Calculated properties

Calculations on monoclinic AgMnV2O7 in #5 with r2SCAN+U yield a hole effective mass along a direction 15° from [101] of 2.2 m_0, an effective mass of holes in the b direction of 2.6 m_0 and a hole effective mass along a direction 9° from [10−1] of 4.3 m_0. Calculations on rhombohedral RbBiTe2 in #166 with r2SCAN+rVV10 yield an ab-plane hole mass of 0.90 m_0 and a m*_h,∥c of 11 m_0. Calculations on Zn2Si2SbAs3 in C2 with r²SCAN yield a m_h* (28° from c*) of 0.21 m_0, an effective mass of holes in the b direction of 0.34 m_0 and a m* of holes at 28° from the a-axis of 0.53 m_0. With r2SCAN+rVV10, we obtain for orthorhombic C5H3NO3S in #33 a m*_h,∥c of 3.2 m_0, an effective mass of holes in the b direction of 13 m_0 and a hole effective mass along a of 18 m_0. Calculations on orthorhombic C7H6NNaO3S2 in #19 with r2SCAN+rVV10 yield an effective mass of holes in the b direction of 6.7 m_0 and a hole effective mass along a of 30 m_0. With r2SCAN+U, we obtain for monoclinic Cs2Rb4ZnFeO5 in #8 a m*_h (∥ [101]) of 25 m_0. With r2SCAN+rVV10, we obtain for P2N6H10S in P21/c an effective mass of holes in the b direction of 2.9 m_0 and a m*_h,∥c of 4.6 m_0. Calculations on tetragonal Sn2GeSi in #122 with r²SCAN yield an ab-plane hole mass of 0.24 m_0 and a m*_h,∥c of 0.24 m_0. With r2SCAN+U, we obtain for monoclinic Sr2YbMoO6 in #14 a m_h* (16° from c*) of 2.7 m_0, an effective mass of holes in the b direction of 4.2 m_0 and a m* of holes at 16° from the a-axis of 12 m_0. With r2SCAN+rVV10, we obtain for Cu2CdTe3O8Cl2 in P2/c a m*_h,∥c of 3.4 m_0, an effective mass of holes in the b direction of 4.9 m_0 and an effective hole mass m_h along the reciprocal axis a* of 48 m_0. Calculations on Ba2SiPo2S2 in P21/m with r2SCAN+rVV10 yield an effective mass of holes in the b direction of 0.26 m_0, a m*_h,∥c of 1.0 m_0 and an effective hole mass m_h along the reciprocal axis a* of 1.5 m_0. With r2SCAN+U, we obtain for orthorhombic LiMn3F7 in #63 a m*_h,∥c of 4.4 m_0.